Calculated properties

r2SCAN+SOC predicts that Cu incorporated on the Zn sublattice in Nb6WZn [#139] (on 1 of 4 sublattice sites) has a substitution energy of 0.33 eV.
HSE06 gives Zr incorporated on the vanadium sublattice (site 2 of 2) in V4InC2Sb [#187] (on 1 of 16 sublattice sites) a substitution energy of -0.45 eV.
r2SCAN gives V substituting for Nb in NbSn5 [Pmma] (1 in 4) a substitution energy of 0.54 eV.
HSE06 predicts that Ru incorporated on the Bi sublattice in BGO [#220] (on 1 of 8 sublattice sites) (remark: doubtful: it includes the strain energy of another functional's geometry) has a substitution energy of 2.70 eV.
r2SCAN+SOC gives Ti incorporated on the Sc sublattice (site 1 of 3) in YSc3Cu4 [#123] (on 1 of 12 sublattice sites) (remark: doubtful: it includes the strain energy of another functional's geometry) a substitution energy of 0.64 eV.
WC gives La incorporated on the Y sublattice in YAuSi [#186] (on 1 of 8 sublattice sites) (remark: doubtful: it includes the strain energy of another functional's geometry) a substitution energy of 0.21 eV.
PET-MAD-S 1.6 (machine-learned potential) predicts that Al incorporated on the Pb sublattice (site 3 of 5) in Pb5CdSe3Te3 [#25] (on 1 of 10 sublattice sites) has a substitution energy of 0.37 eV.
HSE06 predicts that Ag incorporated on the In sublattice (11-fold site) in CaPtIn5 [#123] (on 1 of 20 sublattice sites) has a substitution energy of 0.24 eV.